Computed values

With HSE03, we obtain for trigonal Ru3RhPt2(11-20) surface (space group P3m1, trigonal) (film thickness 8.1 Å) a computed Eg of 0.00 eV.
Calculations on orthorhombic Mg3S2Se(010) surface (space group Immm, orthorhombic) (film thickness 10.6 Å) with TASK yield a computed Eg of 4.46 eV.